Simulation summary

crystal, symmetry, system, functional, remark, result
Ge5Si, P-3m1, -, SCAN, -, atomic volume 22.3 Å3/atom
hexagonal close-packed rhenium, -, -, PET-OMat-S (machine-learned potential), -, lowest ω_opt(Γ) (< 0 if imaginary) 102.9 cm-1
ScGe2TaO6, Pmm2, -, r2SCAN+rVV10, doubtful: it includes the strain energy of another functional's geometry, formation energy per atom -2.40 eV/atom
Hf2SnS3Se3, -, "nanosheet, biaxially strained in plane by +1.5%", DFT-PBEsol, -, electron affinity (EA) 5.84 eV